## low-density a-InGaZnO$_4$ model with ρ = 5.24 g·cm⁻³, Zn atom (bonded to 4 O and 1 H; to 5 O without the defect; 2.17 Å from the defect) at an O vacancy holding one H (charge +1; as H on metal; the missing O was bonded to 2 In and 2 Zn; nearest metals In at 2.2 Å, Zn at 2.3 Å, Zn at 3.2 Å, In at 3.3 Å and Ga at 3.5 Å)
HSE06 on r2SCAN geometries results
remark: such values missed their lab check; a learned potential made the glass; includes a lasting rearrangement of the glass
quadrupole coupling C_Q of ⁶⁷Zn: -40.1 MHz

## beta-gallium(III) oxide (No. 12), F-for-O substitution adjacent to a Ga monovacancy, charge +1, spin 3/2, on the Ga site with 4 O at a mean 1.84 Å and the O site with 3 Ga at a mean 1.91 Å, about Cs symmetry, nucleus: O with 3 Ga at 1.85 to 1.96 Å, 2.53 Å from the atom with the most spin, mean of 2 alike
HSE06 hybrid DFT results
remark: the ground state is unsure
isotropic ¹⁷O hyperfine coupling a: -7.87 MHz
axial ¹⁷O hyperfine coupling b (A∥ = a + 2b): -5.15 MHz
quadrupole coupling eQVzz/h of ¹⁷O: 4.55 MHz
field-gradient asymmetry η: 0.05
net spin on the atom (in its Voronoi cell): 0.084 electrons
net s spin on the atom (in its PAW sphere): 0.004 electrons

## substitutional P on the Rh site at the Σ3 (111)[1$\bar{1}$0] symmetric tilt grain boundary of CsCl-type RhAl, area per solute atom of 0.61 nm²
RPBE results
remark: not checked against measurements; the fracture surfaces are metastable
Rice-Wang change in the work of separation per solute atom (negative if embrittling) (solute at its most stable site on either fracture surface): -1.40 eV

## amorphous In-Ga-Zn oxide (In:Ga:Zn = 1:1:4), Ga atom (neighbours O at 1.83, 1.86 and 1.92 Å; H at 1.56 Å; nearest metal Zn at 2.85 Å; 1.56 Å from the defect) at interstitial H (charge -1; as H on metal; nearest metals Ga at 1.6 Å, Zn at 2.6 Å, Zn at 2.9 Å, Zn at 3.0 Å and Zn at 3.0 Å)
HSE06 ΔSCF on r2SCAN geometries results
remark: not checked against measurements; a learned potential made the glass; usually not the lowest form at this charge; without the cell's charged background, about 0.2 eV higher per unit of positive charge
core-level Ga 2p binding-energy shift (relative to its element's mean in the defect-free film): -0.10 eV